DFT results

formula & space group & case & functional & remark & result \\
\hline
HfN₂TiZr₂ & Amm2 & - & SevenNet-0 (machine-learned potential) & - & formation energy per atom -1.24 eV/atom \\
Ga₄HfSb₄Sc₃ & I4mm & - & HISS & - & theoretical bandgap 0.00 eV \\
MgO₈Sb₄ & P-1 & - & MACE-MPA-0 (machine-learned potential) & without LO-TO splitting & ω_max(Γ) 627 1/cm \\
ordered In₀.₂₅Ga₀.₇₅P & Pmm2 & - & GFN1-xTB (tight binding) & - & atomic volume 23.1 A^3/atom \\
GeMg₂P₄Sn & I-4 & - & DFT (PBEsol) & - & atomic volume 23.3 A^3/atom \\
F₂HTl & R-3m & - & PET-MAD-S 1.6 (machine-learned potential) & - & incompressibility 24 GPa \\
BaBiLi & P-6m2 & - & PET-MAD-S 1.6 (machine-learned potential) & - & lowest optical phonon frequency at Γ (imaginary shown as negative) 69.30 1/cm; average κ_L at 300 K 3.728 W/m·K; κ_ph(300 K) perpendicular to the c axis 4.143 W/m·K; κ_L along the c axis at 300 K 2.900 W/m·K; average κ_L at 300 K (isotopically pure) 3.747 W/m·K \\
HgS₃SeZn₃ & Pm & - & vdW-DF3-opt2 & - & atomic volume 21.8 A^3/atom \\
half-Heusler GeNiZr & - & - & SG4 & - & harmonic average of the effective mass of holes over crystal directions 0.597 mₑ; Hill-averaged shear modulus G_H 86.84 GPa; modulus of elasticity (Hill average) 219.0 GPa; stiffness matrix element C11 270.7 GPa; stiffness matrix element C12 93.63 GPa \\
GeNbTi & I4/mmm & - & r2SCAN+rVV10 & - & theoretical bandgap 0.00 eV \\
ordered Sc₀.₅Al₀.₅N & C2/m & - & mBEEF & - & atomic volume 9.9 A^3/atom \\
AgO₂Sr & P4/mmm & -0.8% uniaxial strain along [001] & r2SCAN meta-GGA & - & density of electronic states g(E) within roughly 0.2 eV on either side of the Fermi level 0.154 states/eV per atom; average Fermi velocity 8.353 10⁵ m/s; strain energy per atom 0.405 meV per atom; applied uniaxial stress (σ > 0 for tension) -1.113 GPa \\